DFT results

crystal  symmetry  case  functional  calculated lowest direct bandgap [eV]
Ge3Sn2SeTe4  Imm2  +3% biaxial strain in the (001) plane, other dimensions held  DFT (LDA)  0.154